{"compound": "Ba₃MgPt₂O₉", "space_group": "P6₃/mmc", "system": "at 600 kelvin", "method": "r²SCAN", "frequency below which heat is carried in 100 nm grains (50%) [cm-1]": 53, "frequency below which heat is carried in 100 nm grains (90%) [cm-1]": 169}
{"compound": "KYCu₂O₄", "space_group": "P4/mmm", "system": "at 300 kelvin", "method": "r²SCAN", "frequency below which heat is carried in 100 nm grains (50%) [cm-1]": 124, "frequency below which heat is carried in 100 nm grains (90%) [cm-1]": 321}